Computed values

LDA predicts that Mn<sub>5</sub>Ti<sub>3</sub> (No. 229) has a DOS within ~0.4 eV of E<sub>F</sub> of 0.989 states/eV per atom.
N12-SX gives CdNa<sub>2</sub>STe(11-20) (No. 156) (4.6 Å thin film) a calculated energy gap of 2.84 eV.